Computed values

Compound	Space group	Case	Functional	Result
RhIrNi2Al4	Pmm2	-	HSEsol	density of states within about 0.2 eV of the Fermi level 0.289 states/eV per atom
BaIr2Cu	R3m	-	MVS	calculated band gap 0.0 eV
LaCu2Sn3	P6/mmm	-	LDA	calculated band gap 0.0 eV
Hf2WAl3	R-3m	-	SevenNet-l3i5 (machine-learned potential)	elastic constant C44 58.29 GPa; Poisson's ratio (Hill average) 0.294; longitudinal speed of sound in a polycrystal 4.287 km/s; transverse speed of sound in a polycrystal 2.317 km/s; elastic Debye temperature 296.4 K
CsK3Au2BiSb	Pm	-	r²SCAN	formation energy -0.6 eV per atom
Hf2S	P-3m1	-	HSE12s	density of states within about 0.4 eV of the Fermi level 0.239 states/eV per atom
Ca3GeF2	Cmcm	-	HSE06	mean electron effective mass 0.18 electron masses
ZrMo2O8	Pmn21	-0.8% biaxial strain in the (001) plane	HSE06	calculated band gap 4.6 eV